Computed values

Compound; Space group; System; Method; Volume [Å³ per atom]
tetragonal Sc4Hf6Ni9; P4/m; spin-paired calculation; r2SCAN; 16